* olivine MnFeSiO4: r2SCAN+U heat of formation -2.36 eV atom⁻¹
* Mg3NF3 (space group #47): HSE06 hybrid DFT heat of formation -2.60 eV atom⁻¹
* K2Te3 (space group #36): r2SCAN+rVV10 heat of formation -0.85 eV atom⁻¹
* CuIn2S3I (space group #1): HSE06 hybrid DFT heat of formation -0.57 eV atom⁻¹
* ScS2 (space group C2/m): r2SCAN meta-GGA heat of formation -1.76 eV atom⁻¹
* Th5GeSe4 (space group #71): r2SCAN+rVV10 heat of formation -1.61 eV atom⁻¹
* K2PdS2 (space group #71): r2SCAN+rVV10 heat of formation -1.08 eV atom⁻¹
* Eu2VO4 (space group I4/mmm): r2SCAN meta-GGA heat of formation -3.12 eV atom⁻¹
* Y7MoNi8Bi8 (space group #216): r2SCAN meta-GGA heat of formation -0.56 eV atom⁻¹
* Si3As4 (space group #215): r2SCAN+rVV10 heat of formation -0.06 eV atom⁻¹
* A-type Sm2O3: r2SCAN meta-GGA heat of formation -3.71 eV atom⁻¹; vs lab value: Sm2O3 (phase not stated): formation enthalpy -1830 kJ/mol
* BaHf(PO4)2 (space group C2/m): r2SCAN meta-GGA heat of formation -3.10 eV atom⁻¹
* ZrGa2 (space group I41/amd): BEEF-vdW heat of formation -0.54 eV atom⁻¹
* Mo6GaGe (space group #200): r2SCAN meta-GGA heat of formation -0.18 eV atom⁻¹
* Ba2PdAl (space group #160): r2SCAN+rVV10 heat of formation -0.44 eV atom⁻¹
* Fe7Ni2 (space group #164): r2SCAN meta-GGA heat of formation -0.04 eV atom⁻¹
* SrCa3Pt (space group #65): r2SCAN meta-GGA heat of formation -0.49 eV atom⁻¹
* Na3AgO2 (space group #72): r2SCAN meta-GGA heat of formation -1.16 eV atom⁻¹
* Mo3I8 (space group #14): r2SCAN+rVV10 heat of formation -0.38 eV atom⁻¹
* Sr2SiO4 (space group Pnma): r2SCAN meta-GGA heat of formation -3.25 eV atom⁻¹; vs lab value: formation enthalpy -3.3617 eV/atom (298 K)
* NiVTe2 (space group P-3m1): r2SCAN meta-GGA heat of formation -0.31 eV atom⁻¹
* Zr3Pt4 (space group #148): r2SCAN meta-GGA heat of formation -1.16 eV atom⁻¹
* Al2SiSe (space group #122): r2SCANh heat of formation -0.39 eV atom⁻¹
* CuZn2AlSe4 (space group I-4): r2SCAN+rVV10 heat of formation -0.78 eV atom⁻¹